At the hybrid DFT (HSE06) level, an O vacancy near the interface of amorphous HfO2 on amorphous In2O3 (1.0 Å into the amorphous HfO2 from interface 1, at a site bonded to 3 Hf + 1 In) (remark: one site in one model; one charge is only metastable; not converged with the cell's size; a lower structure may be missing; this method missed its lab check) shows a transition level above valence band of amorphous In2O3 (+2/+1) of 3.12 eV, a transition level below conduction band of amorphous In2O3 (+2/+1) of -1.08 eV, a transition level above valence band of amorphous HfO2 (+2/+1) of 3.41 eV, a transition level below conduction band of amorphous HfO2 (+2/+1) of 2.14 eV, a transition level above valence band of amorphous In2O3 (+2/0) of 3.00 eV and a transition level below conduction band of amorphous In2O3 (+2/0) of -0.97 eV.